Ba8Cu3Au3Zn2 [P1] by SG4 (remark: doubtful: it includes the strain energy of another functional's geometry) → energy per atom referenced to the Fmm2-ordered phase with 100% unlike pairs 4.399 meV per atom